{"formula": "W-Nb compound W2Nb", "sg": "Cmcm", "xc": "TASK", "average DOS within approximately ±0.2 eV of the Fermi level [states/eV per atom]": 0.381}
{"formula": "YPd", "sg": "Cmcm", "case": "-1.2% uniaxial strain along [010]", "xc": "HSE06 hybrid DFT", "average DOS within approximately ±0.2 eV of the Fermi level [states/eV per atom]": 0.539, "average Fermi velocity [10⁵ m/s]": 5.587, "strain energy [meV/atom]": 0.781, "axial stress under uniaxial loading (tensile positive) [GPa]": -0.938}
{"formula": "As3 Ga1 P2 Sb4", "sg": "I-4m2", "xc": "r2SCAN+rVV10", "average DOS within approximately ±0.2 eV of the Fermi level [states/eV per atom]": 0.319}
{"formula": "strontium silver tin silicide (SrAg2SnSi)", "sg": "I4mm", "xc": "DFT-LDA", "average DOS within approximately ±0.2 eV of the Fermi level [states/eV per atom]": 0.305}